First-principles data

When the reaction Ru(acac)2(CO)2 → RuC12H14O6* (in which the surface's Si-Si bond parts; Ru(acac)2(CO)2 = bis(acetylacetonato)dicarbonylruthenium) on H-capped silicon (100)-(2×1) surface, one H on each atom of the dimers (2.36 nm² supercell, gas pressure 10 Pa) is calculated with transition-state theory on ωB97M-V//r²SCAN+rVV10 (remark: r2SCAN+rVV10 missed its lab check on sticking probabilities; with estimated vibrations), the log10 of the rate constant of the reaction from the adsorbed state in s⁻¹ (250 °C) is -12.7.
When the reaction [C2H2N3]* + Ru(EtCp)2 → EtCp* + [C2H2N3]Ru(EtCp)* (Ru(EtCp)2 = bis(ethylcyclopentadienyl)ruthenium) at a full inhibitor layer of 1,2,4-triazole (bound by triazole → C2H2N3* + ½ H2; 5.4 per nm²) on bare Cu(111) (1.48 nm² cell, gas at 10 Pa) is calculated with transition-state theory on r²SCAN+rVV10 (remark: not checked against measurements; from a constrained structure, not a true saddle; its electronic state is in doubt; with estimated vibrations), the log10 of the prefactor of the reaction from the adsorbed state in s⁻¹ (250 °C) is 13.9 and the log10 of the rate constant of the reaction from the adsorbed state in s⁻¹ (250 °C) is -26.0.
We ran transition-state theory on rev-vdW-DF2//r²SCAN+rVV10 on the reaction Mo(CO)6 → Mo(CO)5* + CO* at a full inhibitor layer of (dimethylamino)trimethylsilane (bound by SiMe3(NMe2) → SiC5H14N* + ½ H2; 2.0 per nm²) on Mo(110) (clean surface) (1.54 nm² supercell, gas pressure 10 Pa) (remark: not checked against measurements; from a constrained structure, not a true saddle; its electronic state is in doubt; the inhibitors move aside, over an unknown barrier; the rate leaves out the wait in a deeper state, so may be far too fast; the top may be a constrained point on the way into the layer; with estimated vibrations) and found that its Arrhenius activation energy of the reaction from the adsorbed state (250 °C) is 0.67 eV and its log10 of the rate constant of the reaction from the adsorbed state in s⁻¹ (250 °C) is 2.9.
We ran transition-state theory on HSE06-D3(BJ)//r²SCAN+rVV10 on the reaction [C2H3O2]* + MoO2Cl2 → Cl* + [C2H3O2]MoO2Cl* at a full inhibitor layer of acetic acid (bound by AcOH + OH* → C2H3O2* + H2O; 4.1 per nm²) on OH-terminated a-MoO₃ (4.1 OH/nm²) as a model for molybdenum native oxide (1.46 nm² supercell, gas pressure 10 Pa) (remark: not checked against measurements; a structure isn't fully relaxed; from a constrained structure, not a true saddle; one patch of a glass that a learned potential made; the product can fall back, so it assumes a further step that takes 1 s; the reference layer relaxed to a lower form; with estimated vibrations) and found that its log10 of the net rate per site in s⁻¹, ignoring competing reactions (250 °C) is -6.4, its log10 of the net rate per site in s⁻¹, ignoring competing reactions (400 °C) is -8.1 and its log10 of the net rate per site in s⁻¹, ignoring competing reactions (550 °C) is -9.2.
We ran r²SCAN+rVV10 on the reaction [C6H6N]* + Ru(acac)2(CO)2 → [C6H6N]Ru(acac)2(CO)* + CO (Ru(acac)2(CO)2 = bis(acetylacetonato)dicarbonylruthenium) at a full inhibitor layer of aniline (bound by aniline → C6H6N* + ½ H2; 4.5 per nm²), less one molecule per cell, on pristine TiN(100) (A = 1.78 nm² per cell) and found that its reacting Ru-N distance at the transition state is 2.90 Å and its reacting Ru-C distance at the transition state is 2.67 Å.
When H2O adsorbed on a full inhibitor layer of 3-hexyne (bound by hexyne → C6H9* + ½ H2; 3.0 per nm²) on Pt(111) (clean surface) (1.67 nm² supercell, gas pressure 10 Pa) is calculated with transition-state theory on rev-vdW-DF2//r²SCAN+rVV10 (remark: r2SCAN+rVV10 missed its lab check on layers' densities and losses), the log10 of the equilibrium fractional coverage by the intact molecule, ignoring reactions (250 °C) is -7.8.
When the reaction HfCl4 → HfCl3* + Cl* on amorphous HfO2 with 6.7 F per nm² (1.19 nm² cell, gas at 10 Pa) is calculated with transition-state theory on HSE06-D3(BJ)//r²SCAN+rVV10 (remark: r2SCAN+rVV10 missed its lab check on sticking probabilities; a lower path may exist; an unconfirmed saddle; includes a rearrangement of the surface; one patch of a glass that a learned potential made; the product can fall back, so it assumes a further step that takes 1 s; the saddle may be that of another motion; the slab has a lower form; with estimated vibrations), the log10 of the net rate per site in s⁻¹, ignoring competing reactions (150 °C) is -0.1, the log10 of the net rate per site in s⁻¹, ignoring competing reactions (250 °C) is -0.1, the log10 of the net rate per site in s⁻¹, ignoring competing reactions (350 °C) is -0.1 and the log10 of the net rate per site in s⁻¹, ignoring competing reactions (450 °C) is -0.3.
When the reaction MoO2Cl2 → MoO2Cl2* (between the inhibitors) at a full inhibitor layer of butanal (bound by butanal → C4H7O* + ½ H2; 6.1 per nm²), less one molecule per cell, on Co(0001) (clean surface) (1.47 nm² supercell, gas pressure 10 Pa) is calculated with transition-state theory on r²SCAN+rVV10 (remark: not checked against measurements; from a constrained structure, not a true saddle; the inhibitors move aside, over an unknown barrier; the product can fall back, so it assumes a further step that takes 1 s; the reference layer relaxed to a lower form; the top may be a constrained point on the way into the layer; with estimated vibrations), the log10 of the net rate per site in s⁻¹, ignoring competing reactions (250 °C) is -2.7, the log10 of the net rate per site in s⁻¹, ignoring competing reactions (400 °C) is -2.2 and the log10 of the net rate per site in s⁻¹, ignoring competing reactions (550 °C) is -2.4.
When the reaction O-H* + MoCl5 → O-MoCl4* + HCl at a full inhibitor layer of 1,2-ethanedithiol (bound by ethanedithiol + OH* → C2H5S2* + H2O; 2.7 per nm²) on amorphous Al2O3 with 7.2 OH per nm² (1.11 nm² cell, gas at 10 Pa) is calculated with transition-state theory on r²SCAN+rVV10 (remark: not checked against measurements; an unconfirmed saddle; one patch of a glass that a learned potential made; the separated products may be too high; the slab has a lower form; with estimated vibrations), the log10 of the net rate per site in s⁻¹, ignoring competing reactions (250 °C) is -7.9, the log10 of the net rate per site in s⁻¹, ignoring competing reactions (400 °C) is -6.7 and the log10 of the net rate per site in s⁻¹, ignoring competing reactions (550 °C) is -5.9.
We ran transition-state theory on HSE06-D3(BJ)//r²SCAN+rVV10 on the reaction C4H7O2* + H2O → nPrCOOH + OH* at a full inhibitor layer of butanoic acid (bound by nPrCOOH + OH* → C4H7O2* + H2O; 3.4 per nm²) on amorphous SiO₂ surface with an OH density of 4.1 nm⁻² (1.45 nm² supercell, gas pressure 10 Pa) (remark: r2SCAN+rVV10 missed its lab check on layers' densities and losses; a higher saddle may lie on the way; one patch of a glass that a learned potential made; the slab has a lower form) and found that its Arrhenius activation energy of the reaction from the adsorbed state (250 °C) is 0.95 eV, its log10 of the rate constant of the reaction from the adsorbed state in s⁻¹ (250 °C) is 2.9, its log10 of the reverse rate constant in s⁻¹ (250 °C) is 1.1 and its log10 of the reaction probability per collision (250 °C) is -9.9.
We ran transition-state theory on rev-vdW-DF2//r²SCAN+rVV10 on tricarbonyl(trimethylenemethane)ruthenium adsorbed on a full inhibitor layer of aniline (bound by aniline + OH* → C6H6N* + H2O; 3.6 per nm²) on wurtzite-structure (B4) CoO(0001) with 5.7 bridging OH per nm², standing in for the native oxide of cobalt (A = 1.40 nm² per cell) (remark: not checked against measurements; this method nearly closes the oxide's gap; with estimated vibrations) and found that its log10 of the rate constant of molecular desorption in s⁻¹ (150 °C) is 12.2.
When tricarbonyl(trimethylenemethane)ruthenium adsorbed on a full inhibitor layer of butylphosphonic acid (bound by BuPO3H2 + OH* → PC4H10O3* + H2O; 4.7 per nm²) on amorphous Ta₂O₅ surface with an OH density of 4.7 nm⁻² (A = 1.27 nm² per cell) is calculated with r²SCAN+rVV10 (remark: not checked against measurements; one patch of a glass that a learned potential made; the slab has a lower form), the molecular adsorption energy (negative if bound) is -0.55 eV.
We ran transition-state theory on r²SCAN+rVV10 on the reaction [C8H17O3P]H* + Hf(NMe2)4 → [C8H17O3P]Hf(NMe2)3* + HNMe2 (Hf(NMe2)4 = tetrakis(dimethylamido)hafnium) at a full inhibitor layer of octylphosphonic acid (bound by OctPO3H2 → PC8H18O3* + ½ H2; 5.4 per nm²), less one molecule per cell, on W(110) (clean surface) (1.48 nm² supercell, gas pressure 10 Pa) (remark: not checked against measurements; from a constrained structure, not a true saddle; the reference layer relaxed to a lower form; with estimated vibrations) and found that its Arrhenius activation energy of the reaction from the adsorbed state (250 °C) is 5.46 eV, its log10 of the prefactor of the reaction from the adsorbed state in s⁻¹ (250 °C) is 8.5, its log10 of the rate constant of the reaction from the adsorbed state in s⁻¹ (250 °C) is -44.1 and its log10 of the reaction probability per collision (250 °C) is -58.9.
When the reaction Mo(cht)(CO)2* + H2 → Mo(cht)(CO)2(H2) (which leaves the surface) on Cu2O(100) with 5.6 bridging OH per nm² (a model of copper's native oxide), carrying the product of Mo(cht)(CO)3 → Mo(cht)(CO)2* + CO (1.43 nm² cell) is calculated with r²SCAN+rVV10 (remark: not checked against measurements; the reference surface relaxed to a lower form), the activation barrier (from the adsorbed state) is 0.88 eV, the transition-state energy (relative to the separated reactants) is 0.78 eV, the reaction energy (from the separated reactants to the adsorbed products) is 0.33 eV, the reaction energy (from the separated reactants to the separated products) is 1.12 eV and the desorption energy of the gaseous product is 0.79 eV.
We ran transition-state theory on optB88-vdW//r²SCAN+rVV10 on the reaction Hf(OtBu)4 → C16H35HfO4* + H* (by C-H scission, on the surface's metal atoms; Hf(OtBu)4 = tetrakis(tert-butoxo)hafnium) on Ru(0001) with a (2×2) overlayer of 0.25 ML O in hcp hollow sites (1.76 nm² supercell, gas pressure 10 Pa) (remark: r2SCAN+rVV10 missed its lab check on sticking probabilities; other bonds change too; with estimated vibrations) and found that its log10 of the reverse rate constant in s⁻¹ (250 °C) is 6.8.
We ran transition-state theory on rev-vdW-DF2//r²SCAN+rVV10 on the reaction MoO2(acac)* + H2 → MoHO2* + Hacac on amorphous Si3N4 with 4.3 NH2 and 4.3 NH per nm², carrying the product of N-H* + MoO2(acac)2 → N-MoO2(acac)* + Hacac (2.33 nm² supercell, gas pressure 10 Pa) (remark: not checked against measurements; its edge-sharing tetrahedra may be unusually reactive; one patch of a glass that a learned potential made; the precursor's own reaction is doubtful; the reference surface relaxed to a lower form; the slab has a lower form) and found that its log10 of the net rate per site in s⁻¹, ignoring competing reactions (150 °C) is -13.0, its log10 of the net rate per site in s⁻¹, ignoring competing reactions (250 °C) is -10.0, its log10 of the net rate per site in s⁻¹, ignoring competing reactions (350 °C) is -8.0 and its log10 of the net rate per site in s⁻¹, ignoring competing reactions (450 °C) is -6.5.